DFT (r2SCAN) run on KGaBr6 (P1), lattice parameters set to RbGaBr6 values finished: Debye temperature from elastic wave velocities = 81.74 K
DFT (LDA) run on Nb3Te2 (I4/mmm), ε_[110] = -1.5%, uniaxial finished: density of electronic states g(E) within roughly 0.2 eV on either side of the Fermi level = 0.478 states/eV per atom